Calculated properties

Calculations on MgRhCo₂C (P4/mmm, #123) with mBEEF yield a magnetic moment of 0.24 μB/atom.
Calculations on Ni₆CuGe (P6̄m2, #187) (+3% axial strain in the [11̄00] direction) with N12 yield a magnetic moment of 0.13 μB/atom.
With GGA-PBEsol, we obtain for Co3Pt2 (P-3m1) (+0.75% biaxial strain in the (0001) plane) (remark: doubtful) a magnetic moment of 1.09 μB/atom.
Calculations on YNi₂O₆ (P3̄1m, #162) with TPSS yield a magnetic moment of 0.11 μB/atom.
Calculations on Mn₂NiIn₃ (P4/mmm, #123) (+3% equibiaxial strain in (110)) with r2SCAN meta-GGA yield a magnetic moment of 1.16 μB/atom.
With WC, we obtain for ordered CoRuGe₀.₅Si₀.₅ (P4mm, #99) a magnetic moment of 0.37 μB/atom.
With r2SCAN meta-GGA, we obtain for MoFeGa (Imm2, #44) (ferromagnetic alignment) a magnetic moment of 0.59 μB/atom.
Calculations on Gd₂Ni₈PbGe (Immm, #71) with r2SCAN meta-GGA yield a magnetic moment of 1.19 μB/atom.